According to SevenNet-l3i5 (machine-learned potential), Mn₃Co₃Sn₂ [No. 99] (+2.25% uniaxial strain parallel to [100]) (remark: not the ground state) has an E_strained − E_unstrained of 1.882 meV/atom and a uniaxial stress σ (positive in tension) of 2.240 GPa.
At the PET-MAD-S 1.6 (machine-learned potential) level, Ga₃Al₃N₅P [No. 156] (+0.5% uniaxial strain parallel to [1-100]) shows an E_strained − E_unstrained of 0.210 meV/atom and a uniaxial stress σ (positive in tension) of 1.108 GPa.
According to GGA-PBEsol, FeRuCo₂Ni₂ [No. 6] has a DOS within ~0.2 eV of EF of 1.359 states/eV per atom, a degree of spin polarisation around EF of -24.62 % and a largest local magnetic moment (spin contribution) of 2.348 μ_B.
At the SevenNet-l3i5 (machine-learned potential) level, In3ScO6 [R3] shows a cell volume per atom of 12.9 Å³/atom.
According to DFT-LDA, Pd₃Ni₄ [No. 160] (moments aligned ferromagnetically) has a DOS within ~0.4 eV of EF of 1.549 states/eV per atom, a degree of spin polarisation around EF of -54.69 % and a largest local magnetic moment (spin contribution) of 0.771 μ_B.
According to PET-OMAD-S (machine-learned potential), Cs₂Au₂Zr₂PN₃ [No. 42] has a formation energy per atom of -0.55 eV per atom.
At the GGA-PBEsol level, TiTaO₄ [No. 65] shows a ρ_calc of 7.282 g/cm3, a mean nearest-neighbour distance of 1.999 Å, a cell length a of 6.624 Å, a b lattice parameter of 6.752 Å, a c of 2.986 Å and a Ta-site bond length averaged over the 6 nearest neighbours of 2.013 Å.
According to GGA-PBEsol, CdPbSi [No. 194] (remark: doubtful) has a DOS within ~0.2 eV of EF of 0.461 states/eV per atom.
According to HSE03, ZrCr₃N₄ [No. 65] (remark: not the ground state) has a largest local magnetic moment (spin contribution) of 2.562 μ_B.
According to GGA-PBE, B2 rhodium aluminide [No. 221] (remark: doubtful) has a ⟨vF⟩ of 5.038 10⁵ m/s.
At the GGA-PBEsol level, SnZnO2 [R-3m] (at 12 GPa) shows a cell volume per atom of 11.6 Å³/atom.
According to GGA-PBE, TaNbCN [No. 25] has a formation energy per atom of -0.71 eV per atom.